Computed values

DFT (r2SCAN) predicts that Ba2GaVO6 (space group Pmm2) has a calculated electronic band gap of 1.20 eV.